Simulation summary

At the r2SCAN level, UAuCsNTe (P4/nmm) shows an E_form of -1.2 eV per atom.
According to r2SCAN+rVV10, the thallium selenide Tl₂Se₃ (Cmc2₁) (ISPIN = 1) has an E_form of -0.3 eV per atom.
According to r2SCAN, the rubidium lithium iron telluride RbLiFeTe₂ (I4̄m2) has an E_form of -0.8 eV per atom.
According to r2SCAN+rVV10, RbBi intermetallic (P2₁/c) has an E_form of -0.5 eV per atom.
According to r2SCAN+rVV10, the potassium tin iodide K₂SnI₆ (Fm3̄m) has an E_form of -0.9 eV per atom.
At the r2SCAN+U level, CoBrF (I2₁2₁2₁) shows an E_form of -1.4 eV per atom.
At the r2SCAN level, ordered Rb₀.₅Na₁.₅O (P4/nmm) shows an E_form of -1.3 eV per atom.
According to PBE, Mg2VNi3Sb3 (P3m1) has an E_form of -0.3 eV per atom.